[PET-MAD-S 1.6 (machine-learned potential)] monoclinic Al6N2P3As (space group Cm, monoclinic), neutral P on the N site (site 2 of 2), 36-atom supercell, elemental reference states: formation enthalpy = 1.2 eV
[r²SCAN] La2Pd5P2 (space group P4/mmm), neutral C interstitial, 36-atom cell, from the pure elements: formation enthalpy = 1.6 eV
[GGA-PBEsol] orthorhombic WRuIr2O8 (space group Cmm2, orthorhombic), neutral missing O atom (site 2 of 4), 24-atom supercell, elemental reference states: formation enthalpy = 3.5 eV
[MS-PBEl] monoclinic LiTiP2O7 (space group P2_1, monoclinic), neutral missing O atom (site 6 of 7), 44-atom supercell, elemental reference states (remark: doubtful: it includes the strain energy of another functional's geometry): formation enthalpy = 4.0 eV